Within HSE06 on r2SCAN geometries, a Ga atom (bonded to 4 O; 3.98 Å from the defect) at interstitial H (charge -1; as a hydroxyl; nearest metals Zn at 2.4 Å, Zn at 2.5 Å, Zn at 2.6 Å, In at 3.1 Å and Ga at 3.3 Å) in amorphous InGaZnO4 of low density (5.24 g/cm³) (remark: such values missed their lab check; a learned potential made the glass; metals trap two of the electrons, and in HSE06 such forms are almost never as stable as charge +1; includes a lasting rearrangement of the glass) is found to have a quadrupole coupling C_Q of ⁷¹Ga of 23.9 MHz. A Ga atom (bonded to 5 O; 3.21 Å from the defect) at interstitial H (charge -1; as a hydroxyl; nearest metals Ga at 2.4 Å, Ga at 2.5 Å, Ga at 2.5 Å, Ga at 2.6 Å and Ga at 2.9 Å) in amorphous Ga₂O₃ was studied in HSE06 on r2SCAN geometries (remark: such values missed their lab check; a learned potential made the glass; metals trap two of the electrons, and in HSE06 such forms are almost never as stable as charge +1), where its quadrupole coupling C_Q of ⁷¹Ga equals -7.9 MHz. Within r2SCAN with semicore states, a Ga atom (bonded to 5 O at 1.82 to 2.26 Å) in amorphous phase of In-Ga-Zn-O with 1:3:2 cation stoichiometry (melt-quench model no. 3, without defects) (remark: such values missed their lab check; a learned potential made the glass) is found to have a quadrupole coupling C_Q of ⁷¹Ga of 31.1 MHz. A Ga atom (bonded to 5 O; 3.35 Å from the defect) at an O vacancy holding one H (charge +1; as H on metal; the missing O was bonded to 2 Ga and 2 Zn; nearest metals Zn at 1.8 Å, Zn at 2.0 Å, Ga at 2.5 Å, Zn at 3.0 Å and Ga at 3.0 Å) in amorphous gallium zinc oxide with an atomic Ga:Zn ratio of 1:1 was studied in LAK on r2SCAN geometries (remark: such values missed their lab check; a learned potential made the glass), where its quadrupole coupling C_Q of ⁷¹Ga equals -25.9 MHz. Within r2SCAN, a Ga atom (bonded to 4 O; 2.92 Å from the defect) at interstitial H (charge +1; as a hydroxyl; nearest metals Zn at 2.5 Å, Zn at 2.6 Å, In at 2.7 Å, In at 2.8 Å and Ga at 2.9 Å) in amorphous In-Ga-Zn oxide (In:Ga:Zn = 1:1:2) (remark: such values missed their lab check; a learned potential made the glass; includes a lasting rearrangement of the glass) is found to have a quadrupole coupling C_Q of ⁷¹Ga of 18.8 MHz and a field-gradient asymmetry η of 0.46. A Ga atom (bonded to 4 O at 1.83 to 1.88 Å) (the lower in coupling of 2 such) in amorphous In-Ga oxide (In:Ga = 1:1) (defect-free, quenched sample 4) was studied in HSE06 on r2SCAN geometries (remark: such values missed their lab check; a learned potential made the glass), where its quadrupole coupling C_Q of ⁷¹Ga equals -12.7 MHz. A Ga atom (bonded to 4 O; 2.99 Å from the defect) at an O vacancy holding one H (charge +1; as H on metal; the missing O was bonded to 2 In and 1 Ga; nearest metals In at 2.0 Å, In at 2.1 Å, Ga at 3.0 Å, In at 3.3 Å and Zn at 3.3 Å) in amorphous phase of In-Ga-Zn-O with 1:2:1 cation stoichiometry was studied in HSE06 on r2SCAN geometries (remark: such values missed their lab check; a learned potential made the glass), where its quadrupole coupling C_Q of ⁷¹Ga equals 47.3 MHz.